{"formula": "orthorhombic Al₂VO₄", "sg": "No. 51", "case": "neutral vacancy on the vanadium sublattice, V-rich growth conditions", "xc": "r²SCAN+U", "energy of formation [eV]": 0.9}
{"formula": "clinopyroxene ZnSiO₃", "sg": "No. 15", "case": "neutral vacancy on the O sublattice, O-rich growth conditions", "xc": "r²SCAN", "energy of formation [eV]": 5.2}